First-principles data

Sn2GeSi in Pmm2 by PW91 => calculated VBM–CBM gap 0.0 eV
ZrGeSi4N8 in Pm, biaxial ε∥ = -1.2%, (001) plane by DFT-PBE => d_max from N to its first coordination shell 1.890 Å, strain component in the direction normal to (001) 0.889 %
AlBN2 in C2/m, under 3 GPa by rev-vdW-DF2 => d_max from N to its first coordination shell 1.547 Å, ΔV/V0 -8.204 %
elemental selenium in P3_121, biaxial ε∥ = +0.75%, (0001) plane by SCAN => calculated VBM–CBM gap 0.7 eV; vs expt.: unstrained Se (P3121): band gap 1.86 eV